[HSE06 on r²SCAN geometries] amorphous In-Ga oxide (In:Ga = 1:5), O atom (bonded to 2 In and 1 Ga; 3.86 Å from the defect) at an O vacancy holding two H (charge +2; as one H on metal and a hydroxyl; the missing O was bonded to 1 In and 3 Ga; nearest metals Ga at 1.9 Å, Ga at 2.2 Å, Ga at 2.3 Å, In at 2.5 Å and Ga at 3.6 Å) (remark: such values missed their lab check; a learned potential made the glass): ¹⁷O quadrupolar coupling constant C_Q = 5.85 MHz
[r²SCAN+rVV10] a shorted capacitor of polar (Pca21) HfO2 (001) between W(110) electrodes, 6 cation planes thick, bcc W strained to fit the film, abrupt single-domain model, polarization counted from cubic fluorite, at the interface that the polarization points away from (remark: not checked against measurements): d(outermost film cations–first electrode plane) = 2.80 Å, interface-plane rumpling on the electrode side = 0.24 Å, areal Bader charge density of the nearer half of the electrode = 3.28 e/nm², avg. Bader charge, outermost film O = -1.25 e, maximum protrusion of film oxygen beyond the film's outermost cations = 1.48 Å
[r²SCAN+rVV10] a-SiO2 (1.4 free OH nm⁻²), etch step (*O)3SiF + HCl(g) → (*O)2SiClF + *OH (HCl breaking the Si-O back bond), cleavage of the 1.65 Å bond of the Si initially coordinated by F at 1.58 Å and O at 1.63, 1.63 and 1.65 Å, cell area 1.45 nm² (remark: one patch of a glass that a learned potential made; one site of one small amorphous model; other bonds change too; the surface is metastable, as it has a lower form; charges from the smooth valence density): Bader charge on the reacting Si in the TS = 3.18 e, Bader charge on the reacting O in the TS = -1.53 e, Bader charge on the reacting Cl in the TS = -0.67 e, Bader charge on the reacting H in the TS = 0.64 e
[rev-vdW-DF2//r²SCAN+rVV10] bare tungsten(110), reaction C6H13S* + H2O → HexSH + OH* at a full inhibitor layer of hexanethiol (bound by HexSH → C6H13S* + ½ H2; 6.1 per nm²), surface cell area 1.48 nm² (remark: r2SCAN+rVV10 missed its lab check on layers' densities and losses; a higher saddle may lie on the way; an unconfirmed saddle; includes a rearrangement of the surface; the reference surface relaxed to a lower form; the saddle may be that of another motion): activation barrier relative to the adsorbed state = 0.84 eV
[r²SCAN+rVV10] clean (0001) surface of cobalt, C atom (in C6H5S; bonded to 2 C and S, and to Co of the surface) of reacted PhSH (split into C6H5S (on Co) and H (on Co)), surface coverage 1.19 nm⁻² (remark: other products may be lower): bond length d(C-C) = 1.44 Å, interatomic distance between bonded C and S atoms = 1.78 Å, C–Co(surf) bond length = 1.99 Å, height z (z = 0 at the top heavy atom of the adsorbate-free surface) = 2.0 Å
[HSE06 on r²SCAN geometries] a-In–Ga–Zn–O with cation ratio In:Ga:Zn = 2:3:1, In atom (bonded to 5 O; 3.90 Å from the defect) at an O vacancy holding two H (charge 0; as two H on metals; the missing O was bonded to 1 In and 2 Ga; nearest metals Ga at 1.8 Å, In at 2.1 Å, Ga at 2.5 Å, Zn at 3.3 Å and Ga at 3.4 Å) (remark: such values missed their lab check, which had only other elements; a learned potential made the glass): ¹¹⁵In quadrupolar coupling constant C_Q = 225 MHz
[HSE06+rVV10 on r²SCAN+rVV10 geometries] one Ni atom on a perfect GaSe monolayer without a substrate (remark: not checked against measurements): penetration barrier through the sheet from the most stable site = 1.49 eV
[DD-r²SCAN] monoclinic HfO2 (P21/c), F on O's site next to interstitial H, on the O site with 3 Hf neighbours at a mean 2.08 Å, net spin 1 μB at charge -1 and 0 μB at charge -2, in a metastable form at charge -2 (remark: one charge is never the lowest (negative U)): configuration-coordinate difference ΔQ between the q = -1 and q = -2 equilibrium geometries = 2.40 amu^½ Å, largest atom displacement on changing charge state, -1/-2 = 0.15 Å
[harmonic transition-state theory on RPBE//rev-vdW-DF2] reaction Ru(chd)(CO)3* → Ru(cyclo[CH2CHCHCHCHCH])(CO)3* + H* on Al-terminated RuAl(100), chd: 1,3-cyclohexadiene (remark: an adsorbed state has a lower form, perhaps behind a barrier; the barrier may be too low, as DFT didn't follow the whole path; the reactant is unbound in this method, so this means little): log10 of the forward rate constant in s⁻¹ at 200 °C = 8.2, log10 of the forward rate constant in s⁻¹ at 300 °C = 9.3, log10 of the forward rate constant in s⁻¹ at 400 °C = 10.0
[rev-vdW-DF2] an adatom of Ti on free-standing monolayer 1T-HfS2 (remark: such values missed their lab check): ε(2+/+) − E_v = 0.25 eV, E_c − ε(2+/+) = 0.97 eV, absolute (+2/+1) transition level (vacuum level = 0) = -6.27 eV, ε(+/0) − E_v = 0.83 eV, E_c − ε(+/0) = 0.39 eV, absolute (+1/0) transition level (vacuum level = 0) = -5.69 eV
[a collision-limit estimate on r²SCAN-D4//PBE0-D3(BJ)] gas-phase reaction Sc(hfac)3 → Sc(hfac)2 + hfac, hfac: hexafluoroacetylacetonato (remark: not checked against measurements; the functionals disagree widely; the program warned about an electronic state): common logarithm of an upper bound on the high-pressure-limit rate constant in s⁻¹ at 200 °C = -24.1, common logarithm of an upper bound on the high-pressure-limit rate constant in s⁻¹ at 300 °C = -16.1, common logarithm of an upper bound on the high-pressure-limit rate constant in s⁻¹ at 400 °C = -10.5
[dielectric-dependent r²SCAN hybrid on r²SCAN geometries] gallium monoarsenide (GaAs) (F-43m, no. 216), C substituting for As at the Ga core of a 30° Shockley partial, Burgers vector 1/6⟨112⟩, line along ⟨110⟩, glide plane (111), core structure: glide set, with its core atoms paired along the line, one defect per 16.0 Å of line (remark: the same calculation in r2SCAN missed its lab check in Si; includes the potential of a charged line, which depends on the cell): binding energy to the dislocation (positive = attractive) for a mid-gap Fermi level, charge state +1 at the core and -1 in the bulk = 0.26 eV